Simulation summary

With r2SCAN, we obtain for NbAs [P63/mmc] an elastic constant C13 of 138.7 GPa, an elastic constant C33 of 251.1 GPa, an elastic constant C44 of 96.88 GPa, a Drude plasma energy (mean over directions) of 2.483 eV, a Drude plasma energy (in the basal plane) of 2.543 eV and a Drude plasma energy (along c) of 2.356 eV.